r2SCAN+rVV10 predicts that tetragonal Ag3S4Te in I-42m has a bulk resistivity times mean free path along the axis where the product is largest of 93.0 ×10⁻¹⁶ Ω m². r²SCAN predicts that RhIn2Sn in Cmcm has a Rh-site V_zz of -2.53 ×10²¹ V/m², a Rh quadrupolar asymmetry parameter η_Q of 0.66, an In-site V_zz of -3.41 ×10²¹ V/m², an In quadrupolar asymmetry parameter η_Q of 0.19, an absolute value of the nuclear quadrupole coupling constant of indium of 63.6 MHz and a highest pure quadrupole resonance frequency of indium of 10.6 MHz. r²SCAN gives Ti5Nb2Au in I4/mmm a Nb-site V_zz of 10.6 ×10²¹ V/m², a Nb quadrupolar asymmetry parameter η_Q of 0.03, an absolute value of the nuclear quadrupole coupling constant of niobium of 81.9 MHz and a highest pure quadrupole resonance frequency of niobium of 13.6 MHz. r²SCAN predicts that Th7Ni3 in P63mc has an absorptive part of the interband relative permittivity at 0.5 eV of 173, an absorptive part of the interband relative permittivity at 0.75 eV of 110, an absorptive part of the interband relative permittivity at 1 eV of 85, an absorptive part of the interband relative permittivity at 1.25 eV of 61, an absorptive part of the interband relative permittivity at 1.5 eV of 44 and an absorptive part of the interband relative permittivity at 2 eV of 27. r2SCAN+rVV10 shifted to the HSE06 gap gives triclinic C14H12N2O5 in P-1 a long-wavelength refractive index of 1.88, an ε_∞ of 3.53, an optical constant n at 589 nm of 2.00, a long-wavelength Δn of 0.697, a birefringence at 589 nm of 0.888 and an Abbe number (ν_d) of 7.6. r²SCAN predicts that monoclinic Be2O7V2 in C2/c has a cell volume per atom of 11.5 Å^3/atom. r²SCAN gives orthorhombic CaNO2Ta in Pmc21 an incompressibility K of 168 GPa. r²SCAN gives hexagonal Al3Nb2Rh in P63/mmc an absorptive part of the interband relative permittivity at 3 eV of 15 and an absorptive part of the interband relative permittivity at 5 eV of 8.0. r²SCAN gives Ti2V4Al3C3 in C2/c (remark: metallic, and in good metals electrons carry most of the heat) a K/G of 1.35, a longitudinal sound velocity of 8.64 km s⁻¹, a transverse elastic wave velocity v_t of 5.27 km s⁻¹, a mean sound speed of 5.82 km s⁻¹, a characteristic Debye temperature Θ of 749 K and an amorphous limit of the lattice thermal conductivity of 2.0 W/m-K. r2SCAN+rVV10 gives monoclinic BrInTe in P21/c a shear modulus μ of 8.8 GPa, a Young's modulus E of 22.6 GPa, a Poisson coefficient of 0.29, a mass density of 5.14 g/cm³, an incompressibility K of 15.8 GPa and an A^U of 1.6. r²SCAN gives tetragonal Au2GeLaZn in I-4m2 a lightness (L*) of 81, a color coordinate a* of -1, a b* (CIELAB color) of 6 and a chroma (C*_ab) of 6. r2SCAN+rVV10 predicts that Sn3P2Se6 in P-3 has an absorptive part of the interband relative permittivity at 0.5 eV of 0.01, an absorptive part of the interband relative permittivity at 0.75 eV of 0.67, an absorptive part of the interband relative permittivity at 1 eV of 6.0, an absorptive part of the interband relative permittivity at 1.25 eV of 8.1, an absorptive part of the interband relative permittivity at 1.5 eV of 9.6 and an absorptive part of the interband relative permittivity at 2 eV of 9.5. r²SCAN gives monoclinic AgCuSe2Sr in C2/m an avg. Bader charge (Ag) of 0.28 e, an avg. Bader charge (Sr) of 1.50 e, an avg. Bader charge (Cu) of 0.26 e and an avg. Bader charge (Se) of -1.02 e. r2SCAN+rVV10 predicts that orthorhombic Ga2Se2SrTe2 in Cccm has a cell volume per atom of 29.9 Å^3/atom. r²SCAN predicts that orthorhombic BCrW in Pnma has a ΔE_f of -0.29 eV atom⁻¹. r2SCAN+U predicts that Na2CdCoO4 in I-4 has a cell volume per atom of 12.9 Å^3/atom. r²SCAN gives Sr2Ir4SbAs3 in P-4m2 a lightness (L*) of 74, a color coordinate a* of 5, a b* (CIELAB color) of 8 and a chroma (C*_ab) of 9. r2SCAN+rVV10 gives monoclinic Rb4S6SiSn in Cm a ΔE_f of -1.21 eV atom⁻¹. r2SCAN+rVV10 predicts that monoclinic Ba8PdZn2 in C2/m has a Zn magnetic moment of 0.07 μB. r2SCAN+U gives BiCuIrO5 in P-1 a DOS at the Fermi level of 0.27 per eV per atom. r²SCAN predicts that TlSc(BO3)2 in R-3 has a cell volume per atom of 10.7 Å^3/atom. HSE06 predicts that monoclinic C10H12O4 in P21 has a calculated minimum direct band gap of 6.93 eV and a calculated E_g (with SOC) of 6.91 eV. r²SCAN gives orthorhombic CoCuNiSe4 in Imma a per-atom electron population of the occupied Se(4p) states of 4.5 and an occupied Se 4p band centre relative to E_F of -3.88 eV. r²SCAN predicts that orthorhombic HSTl in Cmcm has a calculated energy band gap of 1.09 eV. r²SCAN predicts that ZrCo4Ga in F-43m has an avg. Bader charge (Zr) of 1.54 e, an avg. Bader charge (Co) of -0.37 e and an avg. Bader charge (Ga) of -0.05 e. r2SCAN+U gives orthorhombic NiO4PbZn in Imma a per-atom electron population of the occupied Pb(6s) states of 0.9, a normalized first moment of the occupied Pb 6s projected density of states about the VBM of -7.64 eV, a per-atom electron population of the occupied Pb(6p) states of 0.9, a normalized first moment of the occupied Pb 6p projected density of states about the VBM of -4.31 eV, a per-atom electron population of the occupied Zn(3d) states of 9.9 and a normalized first moment of the occupied Zn 3d projected density of states about the VBM of -4.96 eV. r²SCAN gives Ru-99 Moessbauer spectrometry of tetragonal LaMg5Ru2 in P42/ncm a chemical isomer shift of Ru relative to ruthenium metal of -0.38 mm/s, a signed quadrupole coupling constant (QCC) of Ru of 0.88 mm/s, a Ru-site V_zz of 11.4 ×10²¹ V/m² and a Ru quadrupolar asymmetry parameter η_Q of 0.72. r²SCAN gives tetragonal Cu6NiRh in P4/mmm an avg. Bader charge (Ni) of -0.07 e, an avg. Bader charge (Rh) of -0.39 e and an avg. Bader charge (Cu) of 0.08 e. r2SCAN+rVV10 predicts that orthorhombic AgBaPuSe3 in Cmcm has an Ag–Se nearest-neighbor distance of 2.62 Å, a Pu–Se nearest-neighbor distance of 2.93 Å and a Ba–Se nearest-neighbor distance of 3.23 Å. r²SCAN gives hexagonal CaInPt in P-62m a per-atom electron population of the occupied Pt(5d) states of 9.3, an occupied Pt 5d band centre relative to E_F of -3.14 eV, a per-atom electron population of the occupied In(5s) states of 1.4, an occupied In 5s band centre relative to E_F of -5.65 eV, a per-atom electron population of the occupied In(5p) states of 2.4 and an occupied In 5p band centre relative to E_F of -2.86 eV. r2SCAN+U+rVV10 shifted to the HSE06 gap gives tetragonal Cl4Cs2Fe in I4/mmm a threshold energy for direct absorption of 1 per micrometer of 4.96 eV, a calculated absorption onset relative to the band gap of 0.94 eV, a threshold energy for direct absorption of 10 per micrometer of 5.00 eV, an α_dir(589 nm) of 0.00 per μm and a theoretical maximum power conversion efficiency of a 0.5 μm thick solar cell from direct absorption of 0.0 %. r²SCAN predicts that tetragonal MnOSbSm in P4/nmm has an elastic tensor component C11 of 140 GPa, an elastic tensor component C12 of 43.9 GPa, an elastic tensor component C13 of 45.3 GPa, an elastic tensor component C33 of 91.8 GPa, an elastic tensor component C44 of 31.4 GPa and an elastic tensor component C66 of 48.6 GPa.